First-principles data

crystal	space group	case	functional	remark	result
ilmenite magnesium metastannate	-	-	a photodiode's simulation (drift-diffusion, with HSE06's gap and AMSET on r²SCAN's bands)	for evenly absorbed light, since the calculation absorbs none	bandwidth (BW) as a photodiode 13.57 GHz; photodiode saturation current density 5900.3 A/cm²
Y2Rh3Ga5	Ibam	-	r2SCAN	-	formation energy from the elements -0.88 eV atom⁻¹
Tm3Rh4Cd	R-3m, rhombohedral	-	r²SCAN, with independent particles	-	film k at 193 nm 2.10; film n at 193 nm 1.72; thickness giving an optical density (OD) of 3 at a wavelength of 193 nm 51 nm
SrBiO2I	Cmcm, orthorhombic	-	r²SCAN+rVV10	-	modulus of rigidity (G) 26 GPa; modulus of elasticity 64 GPa
Ta2Nb2AuC3	P63/mmc, hexagonal	-	r2SCAN	-	crystallographic density Dx 12.43 g/cm³; decomposition energy (negative if stable) 22 meV/atom; atomisation energy per atom 7.48 eV atom⁻¹; DOS at EF 0.44 per eV per atom
TiNi4P2	P42/mnm, tetragonal	compare: elements	PBEsol	-	V_PBEsol 11.40 A^3/atom; E_f (PBEsol) -0.781 eV atom⁻¹; maximum atomic moment m_max at the PBEsol level 0.00 μ_B
YCu2ScTe4	P3m1	-	HSE06	-	computed bandgap 0.94 eV
Ag2HgSnTeS3	Cm, monoclinic	-	HSE06	-	computed smallest direct band-gap energy Eg,dir 0.66 eV
B1 barium oxide	-	-	Boltzmann equation in the hybrid HSE06	-	average fractional linewidth Γ/ω at room temperature from the HSE06 phonon BTE 11.12 %
filled skutterudite LaFe4As12	Im-3	wavelength: 5000, thickness: 10	r²SCAN, from the optical spectrum	-	intraband plasma frequency 1.18 eV
Mg3FeGe2O8	Pmc21, orthorhombic	-	r²SCAN+U	-	lowest optical phonon frequency 64 cm^-1
BiGeSbO6	P312, trigonal	-	Boltzmann equation in r²SCAN	-	proportion of κL due to wave-like phonon tunnelling at room temperature (Boltzmann equation, r2SCAN) 4.18 %; r2SCAN Boltzmann-transport lattice thermal conductivity anisotropy (highest/lowest direction) at room temperature 1.45; minimum over directions of the lattice thermal conductivity κl at room temperature from r2SCAN Boltzmann transport 4.83 W/(m·K); ⟨Γ/ω⟩ (phonon BTE, r2SCAN, 300 K) 1.40 %; r²SCAN-calculated mean κph at room temperature 6.27 W/(m·K)
Ba4P2O	P21/c	(10-2) surface	r2SCAN	-	ionisation energy 2.29 eV
CaLaCoNbO6	Pc, monoclinic	-	r2SCAN	-	modulus of rigidity (G) 65 GPa; modulus of elasticity 171 GPa
GdZrB4	P6/mmm, hexagonal	-	r2SCAN	-	crystallographic density Dx 7.15 g/cm³; decomposition energy (negative if stable) 18 meV/atom; atomisation energy per atom 6.55 eV atom⁻¹; DOS at EF 0.21 per eV per atom
Fe5Ga3	Cmmm, orthorhombic	-	revTPSS	-	crystallographic density Dx 8.47 g/cm³; DOS at EF 0.72 per eV per atom
platinum diselenide (PtSe2)	P-3m1, trigonal	temperature: 300, mass of: Pt, mass: 106.4	Boltzmann equation in r²SCAN+rVV10, with Pt's mass set to 106.4	without scattering by electrons	κl,avg (300 K, BTE, r2SCAN, mass of one element modified) 38.18 W/(m·K); r2SCAN Boltzmann-transport lattice thermal conductivity κl along the best-conducting direction at room temperature after mass substitution on one element 55.39 W/(m·K); lowest directional κL at room temperature (r2SCAN, phonon BTE, mass of one element altered) 3.77 W/(m·K); κ_lat anisotropy ratio (max/min) at room temperature from the r2SCAN phonon BTE with mass substitution on a single element 14.68; direction-averaged κL at room temperature without isotope scattering (r2SCAN phonon BTE, modified atomic mass for one element) 41.19 W/(m·K); r2SCAN phonon thermal conductivity in the a direction at room temperature from Boltzmann transport theory with one element's mass artificially altered 55.39 W/(m·K)
Y3Pt2Ga9	Immm, orthorhombic	-	r2SCAN	-	crystallographic density Dx 8.33 g/cm³; decomposition energy (negative if stable) 10 meV/atom; atomisation energy per atom 4.28 eV atom⁻¹; DOS at EF 0.28 per eV per atom
cubic SrVO3	-	-	r2SCAN	-	reflectivity difference ΔR between polarisations at λ = 633 nm 0 points; imaginary part of the interband dielectric function averaged over 800–2500 nm 0.1; spectrally averaged (700–1350 nm) volume-normalised absorption of a small nanosphere in water 21.7 μm² per μm³; spectrally averaged (400–700 nm) volume-normalised absorption of a small nanosphere in water 3.0 μm² per μm³
YCuAl	P-62m, hexagonal	-	r2SCAN	-	formation energy from the elements -0.49 eV atom⁻¹
sulvanite-type copper vanadium telluride	P-43m, cubic	temperature: 900, carriers: electrons, doping: 19	AMSET, without screening, in r²SCAN with spin-orbit coupling	-	n-type carrier mobility at 900 K computed with AMSET 5 cm² V⁻¹ s⁻¹; Seebeck coefficient calculated with AMSET at 900 K and an electron concentration of 10¹⁹ cm⁻³ -552 uV/K; AMSET-calculated power factor (PF) at 900 K, maximised over electron concentration 30.9 μW/(cm K²)
TlIn5S6	P21/m, monoclinic	-	r²SCAN+rVV10	-	crystallographic density Dx 5.36 g/cm³; decomposition energy (negative if stable) 0 meV/atom; atomisation energy per atom 3.55 eV atom⁻¹
AgCuZnSiTe4	I-4	(102) surface	r2SCAN	-	surface formation energy 0.39 J/m^2
MgZn3O4	Cm	-	r²SCAN+rVV10	-	mean atomic volume 11.7 A^3/atom
Y2MgPd2	P4/mbm, tetragonal	-	r2SCAN	-	mean atomic volume 22.2 A^3/atom
Sc3Ni2	P4/mbm	start: r²SCAN	G₀W₀@r²SCAN	-	G0W0 quasiparticle lifetime of electrons 2 eV above the Fermi level 2.68 fs; hot-electron inelastic mean free path at 2 eV calculated with G0W0 0.7 nm; G0W0 hole lifetime at 2 eV 6.5 fs; G0W0 hole inelastic mean free path at 2 eV 0.6 nm; hot-electron inelastic mean free path at 5 eV calculated with G0W0 0.2 nm
W17O47	P2/m, monoclinic	-	r²SCANh	-	magnetization M 0.03 μ_B/atom
cryolite-type Na3CuF6	P21/c, monoclinic	-	r²SCAN+U	-	computed bandgap 2.63 eV
TlSn2Te3	P-3m1, trigonal	-	r²SCAN+rVV10, from the Fermi surface	-	direction-averaged plasma frequency 3.34 eV
DyGaO3	Pnma	-	r²SCAN+rVV10	-	low-frequency dielectric constant 18.1
Bi3AsTe6	R3m	-	r²SCAN+D4	-	magnetization M 0.00 μ_B/atom
HfNbInC	P-3m1, trigonal	-	the bands' velocities (r²SCAN, with PBEsol's spin-orbit correction)	-	unscreened free-carrier plasma energy (r2SCAN meta-GGA, any SOC correction included) 2.53 eV